First-principles data

Sn2CaO5 (space group P-1) was studied in r2SCAN, where its maximum polar LO phonon wavenumber equals 743 1/cm.

Within r2SCAN, SnPtBa (space group P213) is found to have a SC transition temperature (mu star = 0.10) of 0.00 K and a SC transition temperature (mu star = 0.16) of 0.00 K.

Within HSE06, CuBa2O2Cl (space group R-3m) is found to have an ε_inf of 3.23, an index of refraction (n) of 1.80, a double refraction of 0.077, a reflectance in the transparent region below the gap of 0.081 and an α_el of 15.3 Å³ per formula unit.

Within r2SCAN+rVV10 and r2SCAN, Sr3GeO (space group Pnma) is found to have a band center of the strongest IR absorption of 272 1/cm, an infrared intensity I_IR of the strongest IR-active phonon of 616 km/mol, a ΣI_IR of 2864 km/mol and a maximum polar LO phonon wavenumber of 371 1/cm.